DFT results

## Ni(tmeda)Cl2 adsorbed on Ni/Si-terminated NiSi(111), tmeda: tetramethylethylenediamine
rev-vdW-DF2 results
ΔZPVE on adsorption: -0.02 eV
Bader net charge Q_ads: -0.63 e
adsorbate-induced work function change, one adsorbate per 1.54 nm²: -1.53 eV
harmonic ν_max of the adsorbate: 3056 cm^-1

## SiGe (F-43m) at 6.25% N occupancy of the Ge site (1.5×10²¹ N atoms per cm³), non-SOC calculation, atomically ordered alloy, regular array of charge-neutral dopants, local symmetry 3m, undoped lattice constants from r2SCAN
LAK on r2SCAN geometries results
remark: not checked against measurements; another form is close in energy, and other methods may prefer it
ΔE on doping, lowest split VBM level (minority spin): -0.136 eV
host VBM character of the lowest VBM-derived minority-spin level: 55 %
ΔE_VBM (doped − undoped, 2nd-lowest sublevel, minority spin): -0.013 eV
spectral weight of the second-lowest minority-spin level derived from the valence-band edge: 25 %